DFT results

Formula & Space group & Theory & Average volume per atom [Å³/atom] \\
\hline
Y$_4$AgIn & P4/mmm & DFT-LDA & 25.8 \\
MoZn$_4$ & Im$\bar{3}$m & TM & 20.1 \\
Ni$_3$RhAl$_6$ & Amm2 & r2SCAN meta-GGA & 12.8 \\
BaZn$_2$Pb$_3$S$_6$ & C2/m & r²SCAN+SOC & 25.7 \\
ordered InAs$_{0.25}$Sb$_{0.75}$ & R3m & r²SCAN+SOC & 33.5 \\
AgCuSb & F-43m & HSE06 hybrid DFT & 19.7 \\
TaNi & P4/mmm & optB88-vdW & 14.3 \\
zinc-blende aluminum phosphide & F$\bar{4}$3m & GFN1-xTB (tight binding) & 21.5 \\